Computed values

When Sn2Cu (C2/m) (same cell size and shape as AgSn2) is calculated with DFT-r2SCAN, the computed band gap is 0.00 eV.
When NaH4WNS4 (I-4) is calculated with r²SCAN+rVV10, the computed band gap is 2.05 eV.
When MgZn2Se3 (P3m1) is calculated with WC, the computed band gap is 1.38 eV.
When Mo2HfC3 (P-3m1) is calculated with HISS+SOC, the computed band gap is 0.00 eV.
When AgAlSe2 (P42/m) is calculated with DFT (LDA), the computed band gap is 2.16 eV. In experiments on AgAlSe2 (chalcopyrite, I-42d), the band gap is 2.55 eV.
When Cs2Rb2AuBr3 (Cmmm) is calculated with r²SCAN+D4, the computed band gap is 3.71 eV.
When 4H-zinc monosulfide (+1.6% strain along the [0001] axis, no transverse cell relaxation) is calculated with HSE12, the computed band gap is 3.70 eV. Experiment gives unstrained ZnS (4H, P63mc) a band gap of 3.85 eV.
When Nb2Ta4C3 (P31m) is calculated with TM, the computed band gap is 0.00 eV.